First-principles data

At the r2SCAN level, Al2As4BGa (Pmm2, No. 25) shows a theoretical density of 4.420 g/cm^3, a mean nearest-neighbour (NN) spacing of 2.279 Å, a cell length a of 3.835 Å, a length of lattice vector b of 7.720 Å, a unit-cell edge length c of 5.511 Å and a d_avg (As site to first-shell neighbours) of 2.325 Å. At the MS0 level, Mg5Se2STe2 (Cm) shows an electron effective mass m* of 0.24 m0. According to PET-OMAD-S (machine-learned potential), Cu2PtTi (I4/mmm, No. 139) has a minimum optical phonon frequency ω_min at the Γ point (imaginary modes negative) of 143.7 cm^-1. At the LDA level, wurtzite gallium nitride (P6_3mc, No. 186) ((11-20) biaxial strain, ε = +3%) shows a strain energy Es of 24.96 meV/atom and an average in-plane stress (tensile positive) of 11.55 GPa.